{"formula": "VMoAs2", "sg": "P-3m1", "xc": "r2SCAN", "atomic volume [Å³/atom]": 15.6}
{"formula": "TaCo2B2", "sg": "I4/mmm", "case": "(110)-plane biaxial strain: -1.5%", "xc": "AM05", "average DOS within approximately ±0.2 eV of the Fermi level [states/eV per atom]": 0.566, "strain energy per atom [meV/atom]": 9.928, "direction-averaged in-plane stress σip (positive for tension) [GPa]": -11.50}
{"formula": "SrBaNBr", "sg": "R-3m", "xc": "PBEsol", "softest optical mode frequency at q = 0 (negative if unstable) [cm-1]": 35.12, "average high-frequency dielectric constant": 5.441, "long-wavelength index of refraction (isotropic average)": 2.333}
{"formula": "Al2Ge", "sg": "P-3m1", "xc": "LDA", "calculated bandgap [eV]": 0.00}